First-principles data

Crystal; Symmetry; Case; Functional; Remark; Principal ⁴⁷Ti hyperfine value (smallest in size) [MHz]; Principal ⁴⁷Ti hyperfine value (middle in size) [MHz]; Principal ⁴⁷Ti hyperfine value (largest in size) [MHz]; Core-polarization part of the isotropic ⁴⁷Ti hyperfine coupling [MHz]
tetragonal SrTiO3; I4/mcm; Re on Ti's site, charge 0, spin 3/2, about C4h symmetry, nucleus: Ti with 6 O at 1.93 to 1.96 Å, 3.92 Å from the atom with the most spin, mean of 6 alike; hybrid DFT (HSE06); "hardly checked against measurements for such a metal; much of the isotropic part may be the PAW potential's error; some of the distortion may be the host's own; the orbital term is left out, and may be large"; 0.93; 1.28; 1.29; 0.83
rutile titania; P4_2/mnm, tetragonal; Al(Ti)–H(i) pair, charge +1, spin 1/2, about C1 symmetry, nucleus: Ti with 6 O at 1.83 to 2.16 Å, 2.14 Å from the atom with the most spin; hybrid DFT (HSE06); -; 2.70; 3.11; 3.46; -0.81